{"compound": "orthorhombic In2Mg2Sn3", "space_group": "Cmmm", "method": "r2SCAN", "states at the Fermi level [per eV per atom]": 0.43}
{"compound": "tetragonal AlCa2In", "space_group": "P4/mmm", "method": "r2SCAN", "states at the Fermi level [per eV per atom]": 0.47}
{"compound": "monoclinic CMgSc3", "space_group": "C2/m", "method": "r2SCAN", "states at the Fermi level [per eV per atom]": 0.62}
{"compound": "Nb12NiIn3", "space_group": "Pmmm", "method": "r2SCAN", "states at the Fermi level [per eV per atom]": 1.10}
{"compound": "hexagonal Rh2Zr", "space_group": "P63/mmc", "method": "r2SCAN", "states at the Fermi level [per eV per atom]": 0.52}
{"compound": "tetragonal B4Ir4Mg", "space_group": "P42/nmc", "method": "r2SCAN", "states at the Fermi level [per eV per atom]": 0.30}
{"compound": "orthorhombic Ga2Ni3Pt3", "space_group": "Pmmm", "method": "r2SCAN", "states at the Fermi level [per eV per atom]": 0.45}
{"compound": "tetragonal PdPtZnZr", "space_group": "I-4m2", "method": "r2SCAN", "states at the Fermi level [per eV per atom]": 0.28}
{"compound": "tetragonal LaO4Pd2", "space_group": "I41/a", "method": "r2SCAN", "states at the Fermi level [per eV per atom]": 0.54}
{"compound": "monoclinic Ag8AuMg2", "space_group": "C2/m", "method": "r2SCAN", "states at the Fermi level [per eV per atom]": 0.26}
{"compound": "AgHg2InS4", "space_group": "Cm", "method": "r2SCAN+rVV10", "states at the Fermi level [per eV per atom]": 0.003}
{"compound": "monoclinic NiSeTe2Y4", "space_group": "P2/m", "method": "r2SCAN+rVV10", "states at the Fermi level [per eV per atom]": 0.51}
{"compound": "tetragonal Co2IrY5", "space_group": "I4/mcm", "method": "r2SCAN", "states at the Fermi level [per eV per atom]": 0.74}
{"compound": "Mn6Co5Ge", "space_group": "Cmmm", "method": "r2SCAN", "states at the Fermi level [per eV per atom]": 0.56}
{"compound": "orthorhombic PdTiZn6", "space_group": "Amm2", "method": "r2SCAN", "states at the Fermi level [per eV per atom]": 0.33}
{"compound": "orthorhombic AsCuPSr2", "space_group": "Pmmn", "method": "r2SCAN+rVV10", "states at the Fermi level [per eV per atom]": 0.30}
{"compound": "orthorhombic GaSiSrZn2", "space_group": "Imm2", "method": "r2SCAN", "states at the Fermi level [per eV per atom]": 0.20}
{"compound": "orthorhombic CoFe4", "space_group": "Fmmm", "method": "r2SCAN", "states at the Fermi level [per eV per atom]": 0.47}
{"compound": "tetragonal CaN2", "space_group": "I4/mmm", "method": "r2SCAN", "states at the Fermi level [per eV per atom]": 0.090}
{"compound": "orthorhombic FeGe3La2", "space_group": "Fmmm", "method": "r2SCAN", "states at the Fermi level [per eV per atom]": 0.24}
{"compound": "hexagonal B6Co19Pr5", "space_group": "P6/mmm", "method": "r2SCAN", "states at the Fermi level [per eV per atom]": 0.54}
{"compound": "tetragonal CuHfPd6", "space_group": "P4/mmm", "method": "r2SCAN", "states at the Fermi level [per eV per atom]": 0.67}
{"compound": "orthorhombic NbRu3V2", "space_group": "Pmma", "method": "r2SCAN", "states at the Fermi level [per eV per atom]": 0.41}
{"compound": "orthorhombic SiY6Zn5", "space_group": "Cmmm", "method": "r2SCAN", "states at the Fermi level [per eV per atom]": 0.80}